r2SCAN+rVV10 predicts that TiN(100) [Fm-3m] on top of BaMgF4(010) [Cmc21] has a shortest interfacial contact distance of 2.20 angstrom and an interfacial dipole shift of 0.886 eV.
r2SCAN+rVV10 gives a Na(110) coating on Mg-ended KMgF3(001) (remark: this method failed a lab check: a work of adhesion's change between two substrates) a reversible work per unit area to separate the interface into two free surfaces of 0.280 J m-2, a Wad (capped at 2γ_metal) of 0.278 J m-2 and a contact angle θ of 86.7 degrees.
r2SCAN+rVV10 with HSE06 band edges gives Co(0001) on Sr-ended SrHfO3(010) (orthorhombic perovskite structure) an n-SBH of 2.18 eV.
HSE06 with r2SCAN's spin-orbit shift gives PtSTe/WTe2 bilayer a calculated band gap Eg of the bottom layer of 1.14 eV and a calculated band gap Eg of the top layer of 1.23 eV.
r2SCAN+rVV10 predicts that Ca(100) [Fm-3m] on top of VN(100) [Fm-3m] has a work per unit area to separate the interface into two free surfaces of 1.46 J m-2, a shortest interfacial contact distance of 2.37 angstrom and a CPD of -0.930 eV.
r2SCAN with HSE06 band edges gives the ZrO2–Os3Ir interface (remark: a learned potential made the glass; doubtful) a p-SBH of 3.40 eV.
r2SCAN gives the (321) surface of Cu (space group Im-3m) a vacuum work function of 4.60 eV. Experiment gives Cu (Fm-3m) a work function of 4.6 eV (approximate value).
r2SCAN+rVV10 predicts that P42/mnm CrO2(110) on Fd-3m Si(100) has a shortest interfacial contact distance of 1.63 angstrom and an interfacial dipole shift of 0.992 eV.
r2SCAN+rVV10 gives P42/mnm MoO2(100) on Fm-3m HfO2(110) (remark: this method failed a lab check: work of separation) a work per unit area to separate the interface into two free surfaces of 1.68 J m-2.
r2SCAN+rVV10 gives I-42d CuInTe2(103) on Fd-3m Si(100), fit 2 a shortest interfacial contact distance of 2.51 angstrom and an interfacial dipole shift of 0.160 eV.
r2SCAN+rVV10 predicts that Be(0001) [P63/mmc] on top of Ca4As2O(101) [I4/mmm] (remark: this method failed a lab check: work of separation) has a work per unit area to separate the interface into two free surfaces of 1.38 J m-2.
r2SCAN+rVV10 with HSE06 band edges gives W5Si3(110) [I4/mcm] deposited on InP(110) [F-43m] (remark: this method failed a lab check: a barrier's change between two metals on one substrate) an n-SBH of 0.522 eV and a p-SBH of 0.859 eV.
r2SCAN predicts that Mg2CdSe3 (space group Cc) has a magnetic moment per atom of 0.00 Bohr magnetons per atom.
r2SCAN+rVV10 gives PtCoO2(01-12) [R-3m] on top of Cu2MgSiS4(110) [Pmn21] a shortest interfacial contact distance of 1.99 angstrom and an interfacial dipole shift of 0.601 eV.
r2SCAN+rVV10 gives Pm-3m YPd3(110) on F-43m BP(110) (remark: this method failed a lab check: work of separation) a work per unit area to separate the interface into two free surfaces of 2.69 J m-2.
r2SCAN+rVV10 predicts that TiC(100) [Fm-3m] on top of Ca3PN(100) [Pm-3m], lattice match 2 has a shortest interfacial contact distance of 1.85 angstrom and an interfacial dipole shift of 1.93 eV.
r2SCAN+rVV10 gives a Sn(100) coating on MoN(10−10) a reversible work per unit area to separate the interface into two free surfaces of 1.14 J m-2, a Wad (capped at 2γ_metal) of 1.14 J m-2, a contact angle θ of 22.0 degrees and an interfacial distance of 2.12 angstrom.
r2SCAN predicts that Mg3Co2Ga7 (space group C2/c) has a magnetic moment per atom of 0.00 Bohr magnetons per atom.
r2SCAN+rVV10 with HSE06 band edges predicts that an In(001) contact to single-layer PdSe2 (remark: the sheet didn't stay whole; this method failed a lab check: a barrier's change between two contacts, against spectra) has an n-SBH of 0.635 eV and a p-SBH of 1.61 eV.
r2SCAN+rVV10 predicts that NbP(103) [I41md] on top of ScBO3(10-14) [R-3c] (remark: this method failed a lab check: work of separation) has a work per unit area to separate the interface into two free surfaces of 0.790 J m-2.
r2SCAN+rVV10 predicts that chalcopyrite Ga0.5Al0.5As has a volume per atom of 22.6 Å^3/atom.
r2SCAN+rVV10 predicts that Ia-3 Sc2O3(100) on F-43m SiC(100) has a shortest interfacial contact distance of 1.62 angstrom.
HSE06 gives Sr4Bi2O (space group I4mm) a Nv*K* for holes (HSE06) of 1.3, a mh* in the lightest direction (HSE06) of 0.19 mₑ, a largest eigenvalue of the HSE06 hole effective mass tensor of 1.37 mₑ, a HSE06 minimum direct VB1–VB2 splitting near the VBM of 0.09 eV, an assured Nv*K* for holes (HSE06) of 1.3 and an assured HSE06 hole DOS effective mass of 0.32 mₑ.
r2SCAN+rVV10 with HSE06 band edges predicts that YVO4(100) [I41/amd]/In5Cl9(10-11) [R-3c] has a valence band step from the substrate to the film of -1.86 eV and a conduction band step from the substrate to the film of -1.09 eV.